[DFT-PBEsol] rhombohedral ordered Cd0.75Zn0.25S0.75Te0.25 (R3m, no. 160): atomic volume = 25 Å³/atom
[DFT (r2SCAN)] tetragonal GaPdZr2 (P4/mmm, no. 123): atomic volume = 18 Å³/atom
[DFT (r2SCAN)] monoclinic ordered Al0.625Ga0.375P0.5As0.5 (Cm, no. 8): atomic volume = 22 Å³/atom
[DFT (r2SCAN)] hexagonal In3RhIr2Zr3 (P-62m, no. 189): atomic volume = 19 Å³/atom